According to MS0, BaLaMg2 [P4/mmm] has a density of states within about 0.2 eV of the Fermi level of 1.054 states/eV per atom and a mean Fermi velocity of 2.954 10⁵ m/s.